Computed values

Crystal; Symmetry; Case; Theory; Remark; Result
(110)-oriented In3PtY4 surface; P4/mmm; 10.0 Å thick; r²SCAN; -; "mean distance to the nearest neighbour 3.105 Å; distance between the film's outermost nuclei 7.668 Å; shortest distance between two atoms 2.794 Å"
BaSr3Ir4; Pm; -; PET-OMat-S (machine-learned potential); -; formation energy -0.24 eV/atom
BaPt4Al4; -; (101) film, about 8 Å thick (on the ordered crystal's own axes); BEEF-vdW; -; theoretical band gap 0.00 eV
AgIn2Te3I; Cm; (010) surface, 6.7 Å film; GGA-PBEsol; -; "mean distance to the nearest neighbour 2.710 Å; distance between the film's outermost nuclei 5.240 Å; shortest distance between two atoms 2.596 Å"
GeH3K; Pmn21; neutral vacancy on the K sublattice (VK), supercell size: 40 atoms, reference: pure elements; HSE; doubtful: it includes the strain energy of another functional's geometry; formation energy 3.23 eV
AgCd2GaSe4; Cm; (010) surface, 4.2 Å film; PBEsol+D3(BJ); doubtful: it includes the strain energy of another functional's geometry; surface energy 0.50 J/m2
(110)-oriented CsRbTe3 surface; Cmc21; 13.7 Å thick; PET-OMat-S (machine-learned potential); -; surface energy 0.10 J/m2
(100)-oriented Fe2MnNi3 surface; C2/m; 3.7 Å thick; r²SCAN; -; surface energy 2.29 J/m2
ordered FeSbSe0.75S0.25; P1; -; MACE-MPA-0 (machine-learned potential); -; bulk modulus 114 GPa
haydeeite (Cl2Cu3H6MgO6); -; neutral antisite Mg on the Cu sublattice (MgCu), supercell size: 36 atoms, reference: pure elements; r²SCAN; -; formation energy -4.46 eV
TaPt6Ga; P4/mmm; neutral Pt vacancy (next to 4 Ga and 8 Pt), 32-atom cell, from the pure elements; r²SCAN; -; formation energy 1.21 eV
LuSi2Y; Pm; -; optPBE-vdW; -; "density of states within about 0.4 eV of the Fermi level 0.511 states/eV per atom; energy of mixing from YSi and LuSi in the Cmcm structure 6.621 meV/atom"
BMg3N3; P4/mmm; P substitutional on B (PB), site fraction 1/8; HISS; -; "theoretical widest gap near the Fermi level 0.916 eV; theoretical gap between filled and empty levels 0.000 eV; largest spin moment on one atom 0.140 μB"
GeP3Te4Y8; R-3m; neutral interstitial Y (Y_{i}), supercell of 32 atoms; DFT-LDA; -; density of states within about 0.4 eV of the Fermi level 0.431 states/eV per atom
(010)-oriented Ag2AlBaSe4 surface; I222; 10.7 Å thick; r²SCAN; -; density of states within about 0.2 eV of the Fermi level 0.415 states/eV per atom
Cu2GaLa2; C2/m; neutral vacancy on the La sublattice (VLa), supercell size: 35 atoms, reference: pure elements; HSE; doubtful: it includes the strain energy of another functional's geometry; formation energy 1.16 eV
(101)-oriented Ca4PSn surface; P4/mmm; 12.3 Å thick; HSE; -; density of states within about 0.2 eV of the Fermi level 0.459 states/eV per atom
Bi3Mg2PSr4; Cm; -; DFT-LDA; doubtful: it includes the strain energy of another functional's geometry; energy of mixing from Sr2MgBi2 and Sr2MgP2 in the Cmc21 structure 17.88 meV/atom
(110)-oriented AuZnZr2 surface; P4/mmm; 6.6 Å thick; HSE; -; work function 3.83 eV
(10-10)-oriented Co3Fe2Ge surface; P-3m1; 3.4 Å thick; r²SCAN; doubtful: it includes the strain energy of another functional's geometry; surface energy 2.62 J/m2
(010)-oriented Ge2Ni2Pd4Si surface; Amm2; 16.3 Å thick; GGA-PBEsol; -; density of states within about 0.2 eV of the Fermi level 0.326 states/eV per atom
CsRbSr2Cl6; Cmmm; -; mBEEF; -; volume 35.7 Å³/atom
Cu4Si2TeSe5; P1; -; r²SCAN; -; formation energy -0.30 eV/atom
GeO2; C2/c; -; r²SCAN; -; mean distance from Ge to its 4 nearest neighbours 1.743 Å